Computed values

r2SCAN on r2SCAN+rVV10 geometries gives a freestanding (0001)-oriented α-Ga2O3 (corundum structure, R-3c) film 6 cation layers thick (indexed on a 5.0 × 5.0 × 13.4 Å cell, with 1 H2O taken up on each face per 22 Å² cell) (remark: the same calculation in r2SCAN+rVV10 missed its lab check) a specific surface energy (mean of both faces, relative to the crystal and free H2O at 0 K) of 0.36 J m⁻² and a total-energy change on adsorption per H2O added to the pristine slab (negative if stabilizing) of -1.212 eV.
r2SCAN + spin-orbit coupling + Boltzmann transport with a constant mean free path gives CuSe (Cmcm) (r2SCAN structure, axes a < b < c) (remark: the same calculation in r2SCAN missed its lab check; a component's sign depends on the scattering that is assumed; so anisotropic that a polycrystal's value can lie far from the mean) a weak-field ordinary Hall coefficient at 295 K with the magnetic field along the a axis of 1.24 ×10⁻¹⁰ m³/C, a weak-field ordinary Hall coefficient at 295 K with the magnetic field along the b axis of 8.19 ×10⁻¹⁰ m³/C, a 295 K low-field ordinary Hall coefficient (B along c, electrons negative, holes positive) of 7.68 ×10⁻¹⁰ m³/C and a direction-averaged initial slope dρ_H/dB of the ordinary Hall resistivity at 295 K (negative if electron-like) of 5.70 ×10⁻¹⁰ m³/C.
r2SCAN+rVV10//rev-vdW-DF2 gives the reaction MoCp(CO)2(NO)* → MoCp(CO)2* + NO* on Mo(111) (remark: the same calculation in rev-vdW-DF2 missed its lab check; it probably has a faster way to split) an activation energy from the adsorbed reactant of 0.16 eV and an Ea,app (from the gas-phase reactant) of -6.07 eV.
transition-state theory on HSE06-D3(BJ)//r2SCAN+rVV10 gives the reaction Ru(CO)3(tmm·H)* + H2 → RuH(CO)3* + tmm·H2 on β-Si3N4(0001) with 6.0 OH and 6.0 NH per nm², carrying the product of O-H* + Ru(tmm)(CO)3 → O-Ru(CO)3(tmm·H)* (1.50 nm² cell, gas at 10 Pa) (remark: not checked against measurements; the slab has a lower form; with estimated vibrations) a log10 of the net rate per site in s⁻¹ at 150 °C, ignoring competing reactions of -10.5, a log10 of the net rate per site in s⁻¹ at 250 °C, ignoring competing reactions of -8.0, a log10 of the net rate per site in s⁻¹ at 350 °C, ignoring competing reactions of -6.2 and a log10 of the net rate per site in s⁻¹ at 450 °C, ignoring competing reactions of -5.0.
ωB97M-V//PBE0-D3(BJ) predicts that the gas-phase reaction Sn(tBu)(NMe2)3 + NH3 → Sn(NH2)(NMe2)3 + isobutane (remark: not checked against measurements) has a reaction enthalpy at 298 K of -25.3 kJ/mol, a reaction Gibbs energy, ΔrG, at T = 298 K and p = 1 bar of -34 kJ/mol, a reaction Gibbs energy, ΔrG, at T = 500 K and p = 1 bar of -40 kJ/mol and a reaction Gibbs energy, ΔrG, at T = 700 K and p = 1 bar of -47 kJ/mol.
transition-state theory on HSE06-D3(BJ)//r2SCAN+rVV10 with a CCSD(T) cluster correction predicts that the etch step (*Si)(*SiH)2SiH + HF(g) + NH3(g) → (*Si)(*SiH)2SiF + H2(g) + NH3(g) (HF replacing H, with NH3 as the proton's relay) on Si(110), with one H on each top Si atom (1.25 nm² cell) (remark: r2SCAN+rVV10 missed its lab check on barriers) has a log base 10 of the per-second reaction rate constant of the adsorbed species at 25 °C of -7.7, a log base 10 of the per-second reaction rate constant of the adsorbed species at 250 °C of 0.2 and a log base 10 of the per-second reaction rate constant of the adsorbed species at 600 °C of 4.4.
binary-encounter-Bethe (BEB) theory on Hartree-Fock orbitals with an ωB97M-V threshold predicts that gaseous Ga(dmae) (name: (2-dimethylaminoethoxo)gallium) (remark: not checked against measurements) has an electron-impact total ionization cross section (TICS) at 50 eV of 15.4 Å², an electron-impact total ionization cross section (TICS) at 70 eV of 16.6 Å², an electron-impact total ionization cross section (TICS) at 100 eV of 16.4 Å², an electron-impact total ionization cross section (TICS) at 200 eV of 13.4 Å², an electron-impact total ionization cross section (TICS) at 500 eV of 8.17 Å² and an electron-impact total ionization cross section (TICS) at 1000 eV of 5.07 Å².
r2SCAN on r2SCAN+rVV10 geometries predicts that a surface Rh atom (bonded to H and 9 Rh; 0.1 Å above the adsorbate-free surface's top heavy atom) beside intact adsorbed SiMe3(NHSiMe3) on bare Rh(111) surface (coverage 1.01 per nm²) (remark: at best metastable, as a reacted form is lower) has a Q_Bader of Rh (ground state) of 0.01 e and a Bader charge of Rh with the core hole (hole charge included) of -0.10 e.